Sn₂ScNaCl₈ in No. 10 by HSE06 -> computed VBM–CBM gap 3.51 eV
Mn₃Si₂Te₆ in No. 163 by HSE06 -> computed VBM–CBM gap 1.13 eV
K3CrPu2S6 in C2/m by HSE06 -> computed VBM–CBM gap 1.61 eV
NpPrLi₂O₂Se₂ in No. 99 by HSE06 (remark: 4f levels left out) -> computed VBM–CBM gap 2.13 eV
MgPbCa₂Te₄ in No. 10 by HSE06 -> computed VBM–CBM gap 2.14 eV
MgAcGeI in No. 166 by HSE06 -> computed VBM–CBM gap 1.34 eV
(H3O)BePO4 in Pna21 by HSE06 -> computed VBM–CBM gap 7.51 eV
VAcOSe₂ in No. 12 by r2SCAN -> computed VBM–CBM gap 0.00 eV
KLi2TiCl6 in P-1 by HSE06 -> computed VBM–CBM gap 2.72 eV
CsBiSe2 in R3m by HSE06 -> computed VBM–CBM gap 1.64 eV
HgBiSb in P21/m by HSE06 -> computed VBM–CBM gap 0.00 eV
AuCuZr₆ in No. 200 by r2SCAN -> computed VBM–CBM gap 0.00 eV
TaPtTe5 in Cmcm by HSE06 -> computed VBM–CBM gap 0.00 eV
FeRaN₃ in No. 63 by HSE06 -> computed VBM–CBM gap 1.80 eV
Sn₃Ho₂Pb₃S₁₂ in No. 26 by HSE06 (remark: 4f levels left out) -> computed VBM–CBM gap 1.39 eV
AgKSeF₆ in No. 149 by HSE06 -> computed VBM–CBM gap 5.41 eV
Cm₂SiO₄(CO₃) in No. 2 by HSE06 -> computed VBM–CBM gap 6.38 eV
RhMnCa₂O₆ in No. 12 by r2SCAN+U -> computed VBM–CBM gap 0.00 eV
CsCl₄ in No. 14 by HSE06 -> computed VBM–CBM gap 3.82 eV
MgAg4Ga4 in C2/m by r2SCAN -> computed VBM–CBM gap 0.00 eV
Bi2AsSe in R-3m by r2SCAN+rVV10 -> computed VBM–CBM gap 0.00 eV
UY₂Na₂Te₆ in No. 12 by HSE06 -> computed VBM–CBM gap 1.66 eV
Mg₃Ba₂Ge₄ in No. 12 by HSE06 -> computed VBM–CBM gap 0.00 eV
MgBeSe2 in I-42d by GW (G0W0@r2SCAN) -> computed VBM–CBM gap 4.54 eV